V2Nb2PbO11 [R-3m] | GGA-PBEsol | electron effective mass 0.81 mₑ
Sn2Sr6O [P2_1/c], neutral missing O atom, 36-atom cell | r²SCAN | mean outward NN displacement Δr around the defect 0.108 Å | max. displacement of host atoms 0.154 Å
Co2PdPtNi8 [C2/m] | GGA-PBEsol | magnetic moment per atom 0.78 Bohr magnetons per atom
Pd4AuZn5 [P4/mmm], (110) surface, 4.1 Å film | optB88-vdW | work function φ 4.83 eV
inverse Heusler CoFe2Si, (110) surface plane, 7.8 Å film | BEEF-vdW (remark: doubtful: it includes the strain energy of another functional's geometry) | E_surf 2.34 J m⁻²
Sc2TeS [P6_3/mmc], (11-20) surface plane, 3.8 Å film | HSE | theoretical band gap 0.00 eV
yttrium disilicide (YSi2) [P6/mmm], (10-11) surface plane, 10.4 Å film | HISS | density of states N(E) averaged over approximately EF ± 0.2 eV 0.353 states/eV per atom
ZnPtSr [P-62m], (10-10) surface plane, 6.3 Å film | DFT-LDA | theoretical band gap 0.00 eV
W3Ta3B4 [Cm], N at the B position (site 1 of 3), 1 in 12 | HSE | density of states N(E) averaged over approximately EF ± 0.4 eV 0.264 states/eV per atom
Ni3Pt2 [I4/mmm], Ga at the Pt position, 1 in 10 | r2SCAN+rVV10 | density of states N(E) averaged over approximately EF ± 0.4 eV 1.060 states/eV per atom | near-EF spin polarization -59.84 % | net spin magnetisation per cell 13.38 μ_B | largest single-site spin moment (m_max) 0.843 μ_B
FrLiMgTe2 [I-4m2], (100) surface, 6.9 Å film | HSE (remark: doubtful: the cells may differ in a second way, such as a distortion that only some of them made, so their differences needn't come from the stated change) | ionization energy 4.74 eV
Ag3PSe4 [P-43n], Si at the P position, 1 in 4 | r²SCAN | substitutional energy -1.17 eV